First-principles data

Crystal, Space group, Case, Theory, Remark, Result
"180° domain wall parallel to (11-20) in Al0.583Ga0.417N (wurtzite, P6_3mc)", -, "the armchair inversion boundary, one random arrangement of 240 sites", r²SCAN+rVV10, -, lattice constant a (of a single domain) 3.132 Å; lattice constant c (of a single domain) 5.066 Å
La3 Sb5 Ti1, "P6_3/mcm, #193", r2SCAN structure, LAK, "without dispersion, so weakly bound layers or chains may lie too far apart", ballistic conductance per area (across the (0001) plane) 0.301 ×10¹⁵ S/m²; ballistic conductance per area (across the (10-10) plane) 0.145 ×10¹⁵ S/m²; ballistic conductance per area (across the (11-20) plane) 0.147 ×10¹⁵ S/m²; ballistic conductance per area (across the (10-11) plane) 0.274 ×10¹⁵ S/m²
Al substituting for Cu at the asymmetric 37° grain boundary (-4 -3 5)/(-1 0 1) in θ-CuAl2, -, "lowest arrangement found, 1.73 antisite atoms per nm²", r²SCAN + Landauer transport, this method missed its lab check on pure metals' clean boundaries; includes any change in the boundary's own structure, specific resistance added to the clean boundary's -0.049 fΩ m²
O2(ads) → 2 O(ads) on Cp-covered Rh(111) (1.9 Cp nm⁻²), -, 1.57 nm² cell, r²SCAN+rVV10//rev-vdW-DF2, not checked against measurements; the slab's lower magnetic state isn't used, reaction energy (each species adsorbed separately) -2.72 eV
gas-phase electron-impact dissociative ionization SeF + e⁻ → F⁺ + Se + 2e⁻, -, -, r²SCAN-D4//ωB97X-D3(BJ), not checked against measurements, thermochemical threshold energy at 0 K 21.01 eV
Mg/Ta co-substituted wurtzite AlN with cation-site fractions of 16.7% Mg and 8.33% Ta, -, "stress-free, one quasi-random Al36Mg8Ta4N48 cell, single domain", LDA, the same calculation in r2SCAN+rVV10 missed its lab check, "piezoelectric constant d33 11.0 pm/V; piezoelectric constant d31 -4.1 pm/V; piezoelectric constant d15 -3.2 pm/V; piezoelectric constant d33,f of a clamped film (along c) 7.41 pm/V"
vanadium disilicide, "P6_222, #180", "free-standing 0.84 nm thick (0001) film, 4 atomic layers, 300 K, current along [10-10]", RPBE on rescaled r²SCAN geometries, not checked against measurements, ballistic conductance per width (Fermi level shifted by -0.2 eV) 4.23 G₀/nm; ballistic conductance per width (Fermi level shifted by -0.1 eV) 3.71 G₀/nm; ballistic conductance per width (Fermi level shifted by +0.1 eV) 4.79 G₀/nm; ballistic conductance per width (Fermi level shifted by +0.2 eV) 4.69 G₀/nm
HF-assisted hydrolysis of the Si–Si bond in the silicon cluster model Si(SiH3)F2-SiH3 in aqueous solution, -, "3 further explicit waters, etchant at 1 mol/L, an alternative to the lowest path found, associative path", r²SCAN-D4/SMD//B3LYP-D4, this method missed its lab check, Gibbs energy barrier at 25 °C (largest rise from the reactants or any minimum reached first) 94.2 kJ/mol
gas-phase reaction Zn(OH) → Zn + OH, -, -, PBE0-D3(BJ), -, Zn-O distance to the leaving ligand in the reactant 1.813 Å; total Wiberg-Mayer bond order to the leaving ligand 0.51; relaxed force constant of the bond that breaks 268 N/m; Bader charge on the leaving ligand in the reactant -0.61 e; electronic dissociation energy to unrelaxed fragments 183 kJ/mol
vapor-phase conversion of MoOF4 and AlH3 into MoH(O)F3 and AlH2F by exchange of ligands, -, -, transition-state theory with Eckart tunneling on r²SCAN-D4//ωB97X-D3(BJ), "not checked against measurements; in ωB97M-V at 300 °C it's limited by collisions, so only an upper bound; overstated, as the saddle lies below the reactants; the pair may be trapped as a complex", "log10 of the rate constant in cm³ molecule⁻¹ s⁻¹ (100 °C, high-pressure limit) -9.4; log10 of the rate constant in cm³ molecule⁻¹ s⁻¹ (200 °C, high-pressure limit) -9.3; log10 of the rate constant in cm³ molecule⁻¹ s⁻¹ (300 °C, high-pressure limit) -9.3; log10 of the rate constant in cm³ molecule⁻¹ s⁻¹ (400 °C, high-pressure limit) -9.2"
4H-SiC(0001) slab with every top-layer silicon atom terminated by one hydrogen atom, -, "butanethiol adsorbed, 0.98 nm² cell", transition-state theory on optB88-vdW//r²SCAN+rVV10, not checked against measurements; on the hexagonally stacked one of this polytype's two terraces, log10 of the rate constant of molecular desorption in s⁻¹ (150 °C) 11.6; log10 of the rate constant of molecular desorption in s⁻¹ (250 °C) 12.6
gaseous RuH2(PF3)3⁻, -, "doublet, anion of: dihydridotris(trifluorophosphine)ruthenium", ωB97X-D3(BJ), -, smallest P-Ru-P angle 98 degrees; largest P-Ru-P angle 105 degrees